First-principles data

crystal  space group  functional  remark  result
La2SnSe  I41/amd  Boltzmann equation in r2SCAN  without scattering by electrons; metallic, and in good metals electrons carry most of the heat; the lattice part leaves out scattering by electrons, so may be too high  ratio of the best direction's lattice thermal conductivity to the worst's at 300 K by the Boltzmann equation in r2SCAN 1.29; lattice thermal conductivity in its worst direction at 300 K by the Boltzmann equation in r2SCAN 8.33 W/(m K); mean lattice thermal conductivity in r2SCAN at 300 K 9.93 W/(m K)
Mg2HgTe3  Cc  Boltzmann equation in r2SCAN+rVV10  -  ratio of the best direction's lattice thermal conductivity to the worst's at 300 K by the Boltzmann equation in r2SCAN 1.21; lattice thermal conductivity in its worst direction at 300 K by the Boltzmann equation in r2SCAN 1.06 W/(m K); mean width of the phonons, as a share of their frequency, in r2SCAN with dispersion forces at 300 K 2.9 %; mean lattice thermal conductivity at 300 K by the Boltzmann equation in r2SCAN 1.18 W/(m K)
In2SnSe  I-42d  Boltzmann equation in r2SCAN+rVV10  without scattering by electrons  ratio of the best direction's lattice thermal conductivity to the worst's at 300 K by the Boltzmann equation in r2SCAN 1.10; lattice thermal conductivity in its worst direction at 300 K by the Boltzmann equation in r2SCAN 3.70 W/(m K); mean lattice thermal conductivity in r2SCAN with dispersion forces at 300 K 3.95 W/(m K)
La2AlTe  Cmcm  Boltzmann equation in r2SCAN  without scattering by electrons or spins; metallic, and in good metals electrons carry most of the heat; the lattice part leaves out scattering by electrons, so may be too high  ratio of the best direction's lattice thermal conductivity to the worst's at 300 K by the Boltzmann equation in r2SCAN 3.49; lattice thermal conductivity in its worst direction at 300 K by the Boltzmann equation in r2SCAN 2.89 W/(m K); mean lattice thermal conductivity at 300 K by the Boltzmann equation in r2SCAN 7.48 W/(m K)
AlGe2Sb  I-42d  Boltzmann equation in r2SCAN+rVV10  -  ratio of the best direction's lattice thermal conductivity to the worst's at 300 K by the Boltzmann equation in r2SCAN 1.20; lattice thermal conductivity in its worst direction at 300 K by the Boltzmann equation in r2SCAN 16.75 W/(m K); mean width of the phonons, as a share of their frequency, in r2SCAN with dispersion forces at 300 K 0.4 %; mean lattice thermal conductivity at 300 K by the Boltzmann equation in r2SCAN 18.99 W/(m K)
ordered Ge0.125Si0.875O2  Immm  Boltzmann equation in r2SCAN  -  ratio of the best direction's lattice thermal conductivity to the worst's at 300 K by the Boltzmann equation in r2SCAN 1.19; lattice thermal conductivity in its worst direction at 300 K by the Boltzmann equation in r2SCAN 41.81 W/(m K); mean width of the phonons, as a share of their frequency, at 300 K by the Boltzmann equation in r2SCAN 0.50 %; mean lattice thermal conductivity at 300 K by the Boltzmann equation in r2SCAN 45.35 W/(m K)
CdMnGa4Se8  P-4  Boltzmann equation in r2SCAN+rVV10  without scattering by spins  ratio of the best direction's lattice thermal conductivity to the worst's at 300 K by the Boltzmann equation in r2SCAN 1.25; lattice thermal conductivity in its worst direction at 300 K by the Boltzmann equation in r2SCAN 4.42 W/(m K); mean lattice thermal conductivity in r2SCAN with dispersion forces at 300 K 4.79 W/(m K)
wurtzite-stannite Cu2MnGeS4  -  Boltzmann equation in r2SCAN  without scattering by spins  ratio of the best direction's lattice thermal conductivity to the worst's at 300 K by the Boltzmann equation in r2SCAN 1.19; lattice thermal conductivity in its worst direction at 300 K by the Boltzmann equation in r2SCAN 5.13 W/(m K); mean lattice thermal conductivity in r2SCAN at 300 K 5.7 W/(m K)
Pr2C2Te  C2/c  Boltzmann equation in r2SCAN  without scattering by electrons; metallic, and in good metals electrons carry most of the heat; the lattice part leaves out scattering by electrons, so may be too high  ratio of the best direction's lattice thermal conductivity to the worst's at 300 K by the Boltzmann equation in r2SCAN 1.72; lattice thermal conductivity in its worst direction at 300 K by the Boltzmann equation in r2SCAN 2.02 W/(m K); mean lattice thermal conductivity at 300 K by the Boltzmann equation in r2SCAN 2.60 W/(m K)
Cd2ZnO3  Imm2  Boltzmann equation in r2SCAN  -  ratio of the best direction's lattice thermal conductivity to the worst's at 300 K by the Boltzmann equation in r2SCAN 1.36; lattice thermal conductivity in its worst direction at 300 K by the Boltzmann equation in r2SCAN 9.03 W/(m K); mean width of the phonons, as a share of their frequency, in r2SCAN at 300 K 1.3 %; mean lattice thermal conductivity at 300 K by the Boltzmann equation in r2SCAN 10.42 W/(m K)
Sr3Zn2P4  C2/m  Boltzmann equation in r2SCAN+rVV10  without scattering by electrons  ratio of the best direction's lattice thermal conductivity to the worst's at 300 K by the Boltzmann equation in r2SCAN 1.43; lattice thermal conductivity in its worst direction at 300 K by the Boltzmann equation in r2SCAN 3.12 W/(m K); mean lattice thermal conductivity at 300 K by the Boltzmann equation in r2SCAN 3.75 W/(m K)
Zn2GeSiAs4  I-4  Boltzmann equation in r2SCAN  -  ratio of the best direction's lattice thermal conductivity to the worst's at 300 K by the Boltzmann equation in r2SCAN 1.01; lattice thermal conductivity in its worst direction at 300 K by the Boltzmann equation in r2SCAN 19.18 W/(m K); mean width of the phonons, as a share of their frequency, in r2SCAN at 300 K 0.5 %; mean lattice thermal conductivity at 300 K by the Boltzmann equation in r2SCAN 19.34 W/(m K)
MgScCrS4  Imma  Boltzmann equation in r2SCAN  without scattering by spins  ratio of the best direction's lattice thermal conductivity to the worst's at 300 K by the Boltzmann equation in r2SCAN 1.07; lattice thermal conductivity in its worst direction at 300 K by the Boltzmann equation in r2SCAN 13.09 W/(m K); mean lattice thermal conductivity in r2SCAN at 300 K 13.42 W/(m K)
Y2PtSe  Cmcm  Boltzmann equation in r2SCAN  without scattering by electrons; metallic, and in good metals electrons carry most of the heat; the lattice part leaves out scattering by electrons, so may be too high  ratio of the best direction's lattice thermal conductivity to the worst's at 300 K by the Boltzmann equation in r2SCAN 2.33; lattice thermal conductivity in its worst direction at 300 K by the Boltzmann equation in r2SCAN 2.33 W/(m K); mean lattice thermal conductivity in r2SCAN at 300 K 4.3 W/(m K)
MgMn2As2  P-3m1  Boltzmann equation in r2SCAN  without scattering by spins  ratio of the best direction's lattice thermal conductivity to the worst's at 300 K by the Boltzmann equation in r2SCAN 1.20; lattice thermal conductivity in its worst direction at 300 K by the Boltzmann equation in r2SCAN 1.94 W/(m K); mean lattice thermal conductivity in r2SCAN at 300 K 2.21 W/(m K)
Sc3Al5O12  Ia-3d  Boltzmann equation in r2SCAN  -  ratio of the best direction's lattice thermal conductivity to the worst's at 300 K by the Boltzmann equation in r2SCAN 1.00; mean width of the phonons, as a share of their frequency, at 300 K by the Boltzmann equation in r2SCAN 2.58 %
LiVF4  P2_1/c  Boltzmann equation in r2SCAN  without scattering by spins  ratio of the best direction's lattice thermal conductivity to the worst's at 300 K by the Boltzmann equation in r2SCAN 2.05; lattice thermal conductivity in its worst direction at 300 K by the Boltzmann equation in r2SCAN 2.62 W/(m K); mean lattice thermal conductivity in r2SCAN at 300 K 4.05 W/(m K)
CuMn2(PO4)3  P-1  Boltzmann equation in r2SCAN  without scattering by spins  ratio of the best direction's lattice thermal conductivity to the worst's at 300 K by the Boltzmann equation in r2SCAN 1.73; lattice thermal conductivity in its worst direction at 300 K by the Boltzmann equation in r2SCAN 1.05 W/(m K); mean lattice thermal conductivity in r2SCAN at 300 K 1.47 W/(m K)
MgHg2Te3  Cc  Boltzmann equation in r2SCAN+rVV10  -  ratio of the best direction's lattice thermal conductivity to the worst's at 300 K by the Boltzmann equation in r2SCAN 1.25; lattice thermal conductivity in r2SCAN with dispersion forces at 300 K in the worst direction 0.402 W/(m K); mean width of the phonons, as a share of their frequency, at 300 K by the Boltzmann equation in r2SCAN 7.57 %; mean lattice thermal conductivity at 300 K by the Boltzmann equation in r2SCAN 0.44 W/(m K)
In2SnTe  I-42d  Boltzmann equation in r2SCAN  without scattering by electrons  ratio of the best direction's lattice thermal conductivity to the worst's at 300 K by the Boltzmann equation in r2SCAN 1.07; lattice thermal conductivity in its worst direction at 300 K by the Boltzmann equation in r2SCAN 3.99 W/(m K); mean lattice thermal conductivity at 300 K by the Boltzmann equation in r2SCAN 4.18 W/(m K)
ordered Cd0.25Zn0.75S  P-43m  Boltzmann equation in r2SCAN  -  ratio of the best direction's lattice thermal conductivity to the worst's at 300 K by the Boltzmann equation in r2SCAN 1.00; lattice thermal conductivity in its worst direction at 300 K by the Boltzmann equation in r2SCAN 14.98 W/(m K); mean width of the phonons, as a share of their frequency, in r2SCAN at 300 K 1.5 %; mean lattice thermal conductivity at 300 K by the Boltzmann equation in r2SCAN 14.98 W/(m K)
MnH6C2P2O6  P-1  Boltzmann equation in r2SCAN  without scattering by spins  ratio of the best direction's lattice thermal conductivity to the worst's at 300 K by the Boltzmann equation in r2SCAN 1.70; lattice thermal conductivity in its worst direction at 300 K by the Boltzmann equation in r2SCAN 1.56 W/(m K); mean lattice thermal conductivity in r2SCAN at 300 K 2.06 W/(m K)
Cu2SiSe3  Cc  Boltzmann equation in r2SCAN+rVV10  -  ratio of the best direction's lattice thermal conductivity to the worst's at 300 K by the Boltzmann equation in r2SCAN 1.10; lattice thermal conductivity in its worst direction at 300 K by the Boltzmann equation in r2SCAN 3.80 W/(m K); mean width of the phonons, as a share of their frequency, at 300 K by the Boltzmann equation in r2SCAN 3.28 %; mean lattice thermal conductivity at 300 K by the Boltzmann equation in r2SCAN 3.99 W/(m K)
Mn5O8  C2/m  Boltzmann equation in r2SCAN  without scattering by spins  ratio of the best direction's lattice thermal conductivity to the worst's at 300 K by the Boltzmann equation in r2SCAN 1.76; lattice thermal conductivity in its worst direction at 300 K by the Boltzmann equation in r2SCAN 8.35 W/(m K); mean lattice thermal conductivity in r2SCAN at 300 K 12.41 W/(m K)